* Bi1 La1 Rb2 S3 Te1 (space group Pm): PBEsol formation energy from the elements -1.27 eV per atom
* Se2Te (space group C2): rVV10 (remark: doubtful: it relaxed to a cell whose proportions differ from the given one's by over 8%) formation energy from the elements -0.02 eV per atom
* Ca1 Ge1 O8 P2 (space group C2/m): revTPSS (remark: doubtful: it includes the strain energy of another functional's geometry) formation energy from the elements -2.30 eV per atom
* Ba1 Ca3 O4 (space group Cmmm): PBEsol+D3(BJ) formation energy from the elements -3.01 eV per atom
* Al1 Sc3 (space group I4/mmm): AM05 formation energy from the elements -0.21 eV per atom
* manganese fluorotitanate (MnTiF6) (space group P-1): PBEsol formation energy from the elements -3.02 eV per atom
* S4 Se6 Ti2 Zr3 (space group P3m1): HSE06 (remark: doubtful: it includes the strain energy of another functional's geometry) formation energy from the elements -1.47 eV per atom
* fcc yttrium(II) hydride: HSE06 formation energy from the elements -0.80 eV per atom [expt.: formation enthalpy -225 kJ/mol]